DFT-HSE06 run on monoclinic La2Bi2O4TeSe (space group Pm) finished: mean distance from Se to its 11 nearest neighbours = 3.443 Å, mean distance from Te to its 11 nearest neighbours = 3.456 Å